- sodium chromium disulfide (No. 164): r2SCAN ΔH_f -1.28 eV per atom
- Ni2CuSn (P4/mmm): PET-OMat-S (machine-learned potential) ΔH_f -0.12 eV per atom